r2SCAN+rVV10//rev-vdW-DF2 run on SiH₂SiH₂ on Ni/Si-terminated NiSi(111) (remark: the same calculation in rev-vdW-DF2 missed its lab check) finished: energy of formation from SiH₄(g) and H₂(g) = -1.55 eV
r2SCAN-D4//ωB97X-D3(BJ) run on gas-phase ion-pair dissociation e⁻ + CHClI → CClI⁺ + H⁻ + e⁻ (remark: not checked against measurements) finished: 0 K thermochemical limit for the reaction = 11.53 eV
ωB97M-V//ωB97X-D3(BJ) run on gas-phase dissociation GeCl3(OPh)⁻ → GeCl3 + OPh⁻ (remark: not checked against measurements) finished: dissociation energy D_0 = 2.44 eV
TASK on r2SCAN geometries run on Be-doped GaN (P63mc, 2.78% of Ga sites substituted, 1.2×10²¹ cm⁻³), periodic array of neutral dopants, at the undoped r2SCAN lattice, no spin-orbit coupling (remark: not checked against measurements) finished: depth of the Fermi level below the VBM = 0.154 eV, E_C − E_F = 3.150 eV
transition-state theory on optB88-vdW//r2SCAN+rVV10 run on Cu₂O(100) with a bridging OH density of 5.6 nm⁻², as a model of the native oxide on Cu, reaction O-H* + Ru(cymene)(chd) → O-Ru(cymene)(chd·H)* (Ru(cymene)(chd) = (1,3-cyclohexadiene)(p-cymene)ruthenium), 1.43 nm² cell, gas at 10 Pa (remark: r2SCAN+rVV10 missed its lab check on sticking probabilities; a lower path may exist; crowded by its periodic images) finished: Arrhenius activation energy for reaction from the adsorbed state (250 °C) = 1.28 eV, log10 of the surface reaction rate constant relative to the adsorbed state, k in s⁻¹, T = 250 °C = -1.0, log₁₀ of the forward reaction rate per surface site (s⁻¹) at 250 °C, back reaction ignored = -3.2
r2SCAN-D4/SMD//B3LYP-D4 run on H₂SO₄-assisted hydrolysis of the Si–N bond in the silicon nitride cluster model Si(NHSiH₃)₃-NH₂ in aqueous solution, 3 further explicit waters, etchant at 1 mol/L, its parts already together, associative path (remark: this method missed its lab check) finished: Gibbs free energy change at 25 °C on going from the separated reactants to transition state 4 (breaking of the Si-N bond) = -13.5 kJ/mol, relative Gibbs energy of the post-reaction complex (25 °C, separated reactants as zero) = -84.4 kJ/mol
DD-PBE0 on HSE06 geometries run on β-Si3N4 (P63/m), Mg on Si's site next to a vacancy of N, charge 0, spin 1/2, on the N site with 3 Si at a mean 1.73 Å, about Cs symmetry (remark: this charge is never the stable one) finished: total magnesium spin population = 0.12 electrons, total nitrogen spin population = 0.34 electrons, total silicon spin population = 0.54 electrons
RPBE run on nickel vacancy on the Ni/Si-terminated (110) surface of Cu3Au-type Ni₃Si, ideal cut, lowest-energy termination (remark: the same calculation in r2SCAN missed its lab check on pure metals' adatoms; a lower path may exist; uses lower magnetic states in which it wasn't relaxed) finished: migration barrier perpendicular to [001] = 1.47 eV, sum of formation and migration energies for diffusion across [001], stoichiometric composition at 300 °C = 1.87 eV
r2SCAN+rVV10//rev-vdW-DF2 run on reaction IrCp(CO)2* → Ir(CO)2* + (Cp)* on Si-terminated IrSi(011) (axes b < a < c) (remark: this method puts whole depositions too far uphill) finished: ΔE_rxn (species adsorbed separately) = -1.03 eV
r2SCAN+rVV10 run on AlMe2(OiPr) adsorbed on bare Ti(0001), coverage 0.84 per nm², intact (remark: the slab's magnetism is unchecked; the slab's magnetism is probably much exaggerated; at best metastable, as a reacted form is lower in r2SCAN+rVV10) finished: closest bonding distance of adsorbate Al to surface Ti = 2.62 Å, closest bonding distance of adsorbate C to surface Ti = 2.36 Å, closest bonding distance of adsorbate O to surface Ti = 2.12 Å, closest bonding distance of adsorbate H to surface Ti = 2.03 Å, largest Al-O bond length change, adsorbed minus free molecule = 0.239 Å, largest Al-C bond length change, adsorbed minus free molecule = 0.218 Å
PBEsol ΔSCF on r2SCAN+rVV10 geometries run on pristine CoSi₂(111) terminated by a complete Si–Co–Si triple layer, W atom (in C5O5W; bonded to 5 C, and to 2 Si and Co of the surface) of reacted W(CO)6 (split into C5O5W (on Co and Si) and CO (on Co)), coverage 0.91 per nm² (remark: its lab check passed, but had no case like this; its calibration, in a metal, may not carry over; other products may be lower; less sure for a transition metal in a compound) finished: W 4f7/2 binding energy (referenced to the Fermi level, calibrated to one measured line) = 31.38 eV
ωB97M-V//ωB97X-D3(BJ) run on the gas-phase dissociation MoOCl(OMe)⁺ → MoOCl⁺ + OCH3 (remark: not checked against measurements) finished: dissociation energy D_0 = 4.02 eV